ScAl [Pm3̄m], vacancy-mediated Na diffusion, occupying the Al lattice site, associated with a missing Al atom / optB86b-vdW on r2SCAN geometries (remark: not checked against measurements; the whole cell distorts, so it may depend on the cell's size; an upper bound; activation energies built on it missed their lab check) / 3D migration barrier 2.62 eV / highest saddle-point energy for solute jumps, relative to the most stable solute–vacancy pair 1.18 eV